compound	case	functional	remark	Mg doping energy relative to NaCl-structure MgO as reactant and monoclinic ZrO₂ as product [eV per Mg]	magnitude of the change in the vacuum-level step ΔE_vac due to doping [eV]
substrate-free ZrO₂ film 6 cation layers thick, cut parallel to the (101) plane of the tetragonal P42/nmc crystal	indexed on a 3.6 × 3.6 × 5.2 Å cell, bare, doped with 1 Mg for Zr and 1 O vacancy per 45 Å² cell, dopants in the middle layers	r2SCAN on r2SCAN+rVV10 geometries	not checked against measurements; the doped film is only metastable; includes a rearrangement of a face	1.221	0.35